Computed values

Sc3Ga2N5 (R-3m); r2SCAN; crystallographic density D<sub>x</sub> 5.412 g cm⁻³; average nearest-neighbor distance 2.182 Å; a-axis length 3.126 Å; unit-cell edge length c 37.45 Å; ⟨d<sub>NN</sub>⟩ (Ga site, 6-fold coordination) 2.158 Å
rhombohedral Cr1 Pb1 Ru2 (R-3m, no. 166); PBEsol; crystallographic density D<sub>x</sub> 12.59 g cm⁻³; average nearest-neighbor distance 2.701 Å; a-axis length 4.418 Å; unit-cell edge length c 10.80 Å; ⟨d<sub>NN</sub>⟩ (Pb site, 8-fold coordination) 2.704 Å
cubic F6 Rb2 Ti1 (Fm-3m, no. 225); HSE06; crystallographic density D<sub>x</sub> 3.331 g cm⁻³; average nearest-neighbor distance 2.142 Å; a-axis length 8.722 Å; ⟨d<sub>NN</sub>⟩ (Rb site, 12-fold coordination) 3.100 Å; vs measured: F6 Rb2 Ti1 (P-3m1): density = 3.6 g/cm³
orthorhombic Ca2 Ga1 Ir1 Ru1 Si1 (Pmm2, no. 25); r2SCAN; crystallographic density D<sub>x</sub> 6.325 g cm⁻³; average nearest-neighbor distance 2.621 Å; Ir–neighbour distance averaged over the 4 closest atoms 2.456 Å; Ru–neighbour distance averaged over the 4 closest atoms 2.456 Å
orthorhombic Ba2 Cu1 Ir1 (Amm2, no. 38); PBEsol; crystallographic density D<sub>x</sub> 7.808 g cm⁻³; average nearest-neighbor distance 2.759 Å; a-axis length 4.564 Å; lattice parameter b 4.569 Å; unit-cell edge length c 10.82 Å; ⟨d<sub>NN</sub>⟩ (Ir site, 2-fold coordination) 2.464 Å
InAlPBi (P2221); r2SCAN; crystallographic density D<sub>x</sub> 5.569 g cm⁻³; average nearest-neighbor distance 2.554 Å; a-axis length 6.097 Å; lattice parameter b 6.151 Å; unit-cell edge length c 6.070 Å; ⟨d<sub>NN</sub>⟩ (Bi site, 4-fold coordination) 2.772 Å
Fr2NaGaF6 (Fm-3m); HSE06; crystallographic density D<sub>x</sub> 6.136 g cm⁻³; average nearest-neighbor distance 2.232 Å; a-axis length 8.907 Å; ⟨d<sub>NN</sub>⟩ (Ga site, 6-fold coordination) 1.924 Å
monoclinic Ac1 Cs2 La1 S3 Se1 (Pm, no. 6); HSE06; crystallographic density D<sub>x</sub> 4.809 g cm⁻³; average nearest-neighbor distance 3.114 Å; a-axis length 7.692 Å; lattice parameter b 4.442 Å; unit-cell edge length c 8.555 Å; lattice angle β of the conventional cell 107.6 °
tetragonal Al1 Mg1 Pt2 Sc1 (I-4m2, no. 119); r2SCAN; crystallographic density D<sub>x</sub> 9.045 g cm⁻³; average nearest-neighbor distance 2.662 Å; a-axis length 3.838 Å; unit-cell edge length c 12.12 Å; ⟨d<sub>NN</sub>⟩ (Sc site, 16-fold coordination) 3.302 Å
Ta3NbAs4O4 (P1); PBEsol; crystallographic density D<sub>x</sub> 9.034 g cm⁻³; average nearest-neighbor distance 2.195 Å; a-axis length 5.468 Å; lattice parameter b 5.643 Å; unit-cell edge length c 6.051 Å; ⟨d<sub>NN</sub>⟩ (As site, 4-fold coordination) 2.678 Å
cubic Au3 Se4 Ta1 (P-43m, no. 215); r2SCAN (remark: doubtful: two programs disagree under PBEsol); crystallographic density D<sub>x</sub> 8.040 g cm⁻³
monoclinic Ga3 N2 Sb1 (Cm, no. 8); r2SCAN; crystallographic density D<sub>x</sub> 6.128 g cm⁻³; average nearest-neighbor distance 2.046 Å; a-axis length 17.24 Å; lattice parameter b 3.212 Å; unit-cell edge length c 7.066 Å; lattice angle β of the conventional cell 96.14 °
trigonal C4 Si2 Ta1 Ti1 (P3m1, no. 156); r2SCAN; crystallographic density D<sub>x</sub> 5.747 g cm⁻³; average nearest-neighbor distance 1.940 Å; a-axis length 3.215 Å; unit-cell edge length c 10.75 Å; ⟨d<sub>NN</sub>⟩ (Ta site, 4-fold coordination) 2.054 Å
Sr4PtAu (P4/mmm); r2SCAN; crystallographic density D<sub>x</sub> 5.865 g cm⁻³; average nearest-neighbor distance 3.223 Å; a-axis length 5.290 Å; unit-cell edge length c 7.512 Å; ⟨d<sub>NN</sub>⟩ (Pt site, 8-fold coordination) 3.212 Å
orthorhombic As1 La1 Pd2 Sb1 (Cmcm, no. 63); PBEsol; crystallographic density D<sub>x</sub> 8.783 g cm⁻³; average nearest-neighbor distance 2.699 Å; a-axis length 6.401 Å; lattice parameter b 10.52 Å; unit-cell edge length c 6.161 Å; ⟨d<sub>NN</sub>⟩ (Pd site, 8-fold coordination) 2.839 Å
orthorhombic Al1 Ga2 In1 P4 (Amm2, no. 38); r2SCAN; crystallographic density D<sub>x</sub> 3.885 g cm⁻³; average nearest-neighbor distance 2.386 Å; a-axis length 3.935 Å; lattice parameter b 7.874 Å; unit-cell edge length c 11.18 Å; ⟨d<sub>NN</sub>⟩ (In site, 4-fold coordination) 2.501 Å
tetragonal In2 Pt3 Ti1 (P4/mmm, no. 123); PBEsol; crystallographic density D<sub>x</sub> 14.17 g cm⁻³; average nearest-neighbor distance 2.763 Å; a-axis length 3.281 Å; unit-cell edge length c 9.396 Å; mean first-shell distance ⟨R⟩ for the Pt site 2.949 Å
rhombohedral Fe1 In1 Ru2 (R-3m, no. 166); PBEsol; crystallographic density D<sub>x</sub> 10.72 g cm⁻³; average nearest-neighbor distance 2.654 Å; a-axis length 4.338 Å; unit-cell edge length c 10.63 Å; ⟨d<sub>NN</sub>⟩ (Fe site, 8-fold coordination) 2.657 Å
PtRh2Zn (Cmmm); PBEsol; crystallographic density D<sub>x</sub> 14.00 g cm⁻³; average nearest-neighbor distance 2.683 Å; a-axis length 5.458 Å; lattice parameter b 7.487 Å; unit-cell edge length c 2.707 Å; ⟨d<sub>NN</sub>⟩ (Pt site, 12-fold coordination) 2.694 Å
tetragonal Nb2 V1 W3 (P4/mmm, no. 123); r2SCAN; crystallographic density D<sub>x</sub> 13.61 g cm⁻³; average nearest-neighbor distance 2.737 Å; a-axis length 3.180 Å; unit-cell edge length c 9.512 Å; ⟨d<sub>NN</sub>⟩ (V site, 8-fold coordination) 2.700 Å
CoIrGe2 (Pmn21); r2SCAN; crystallographic density D<sub>x</sub> 11.38 g cm⁻³; average nearest-neighbor distance 2.401 Å; a-axis length 3.481 Å; lattice parameter b 5.390 Å; unit-cell edge length c 6.168 Å; Co–neighbour distance averaged over the 6 closest atoms 2.461 Å
tetragonal Al3 Cu2 Ta1 (P4/mmm, no. 123); r2SCAN; crystallographic density D<sub>x</sub> 7.647 g cm⁻³; average nearest-neighbor distance 2.602 Å; a-axis length 2.882 Å; unit-cell edge length c 10.17 Å; mean first-shell distance ⟨R⟩ for the Al site 2.766 Å
ZrTiZnIn (P4mm); r2SCAN; crystallographic density D<sub>x</sub> 7.134 g cm⁻³; average nearest-neighbor distance 2.848 Å; a-axis length 2.996 Å; unit-cell edge length c 8.282 Å; ⟨d<sub>NN</sub>⟩ (Zr site, 12-fold coordination) 3.029 Å
YCuAl5 (P4/mmm); r2SCAN; crystallographic density D<sub>x</sub> 3.848 g cm⁻³; average nearest-neighbor distance 2.649 Å; a-axis length 4.256 Å; unit-cell edge length c 6.846 Å; ⟨d<sub>NN</sub>⟩ (Cu site, 8-fold coordination) 2.521 Å
tetragonal Bi1 Li1 O1 Se1 (P4/nmm, no. 129); r2SCAN+D3(BJ); crystallographic density D<sub>x</sub> 7.414 g cm⁻³; average nearest-neighbor distance 2.421 Å; a-axis length 3.954 Å; unit-cell edge length c 8.907 Å; ⟨d<sub>NN</sub>⟩ (Li site, 8-fold coordination) 2.655 Å
tetragonal Na1 O4 P1 Pt1 (I4/mcm, no. 140); r2SCAN; crystallographic density D<sub>x</sub> 5.110 g cm⁻³; average nearest-neighbor distance 1.773 Å; a-axis length 6.185 Å; unit-cell edge length c 10.64 Å; O–neighbour distance averaged over the 2 closest atoms 1.806 Å
monoclinic Al2 Cu1 Ta3 (P2/m, no. 10); r2SCAN; crystallographic density D<sub>x</sub> 11.45 g cm⁻³; average nearest-neighbor distance 2.774 Å; a-axis length 4.908 Å; lattice parameter b 2.831 Å; unit-cell edge length c 6.892 Å; lattice angle β of the conventional cell 90.79 °
orthorhombic Ag2 Hg1 S2 Sn1 Te2 (Fmm2, no. 42); r2SCAN; crystallographic density D<sub>x</sub> 6.083 g cm⁻³; average nearest-neighbor distance 2.583 Å; a-axis length 8.488 Å; lattice parameter b 8.903 Å; unit-cell edge length c 12.35 Å; Te–neighbour distance averaged over the 4 closest atoms 2.791 Å
orthorhombic Co1 Pd3 Si8 (Cmmm, no. 65); r2SCAN; crystallographic density D<sub>x</sub> 5.593 g cm⁻³; average nearest-neighbor distance 2.374 Å; a-axis length 7.945 Å; lattice parameter b 11.45 Å; unit-cell edge length c 3.935 Å; ⟨d<sub>NN</sub>⟩ (Pd site, 8-fold coordination) 2.477 Å
trigonal Ag1 F6 Hf1 Rb1 (P312, no. 149); r2SCAN; crystallographic density D<sub>x</sub> 4.488 g cm⁻³; average nearest-neighbor distance 2.150 Å; a-axis length 6.091 Å; unit-cell edge length c 5.595 Å; ⟨d<sub>NN</sub>⟩ (Rb site, 6-fold coordination) 2.833 Å
hexagonal Br2 I1 In1 (P6<sub>3</sub>/mmc, no. 194); r2SCAN; crystallographic density D<sub>x</sub> 3.486 g cm⁻³; average nearest-neighbor distance 2.876 Å; ⟨d<sub>NN</sub>⟩ (In site, 6-fold coordination) 3.315 Å
orthorhombic Mn1 Ni4 (Immm, no. 71); r2SCAN; crystallographic density D<sub>x</sub> 8.614 g cm⁻³; average nearest-neighbor distance 2.457 Å; a-axis length 2.574 Å; lattice parameter b 3.417 Å; unit-cell edge length c 12.70 Å; ⟨d<sub>NN</sub>⟩ (Mn site, 12-fold coordination) 2.539 Å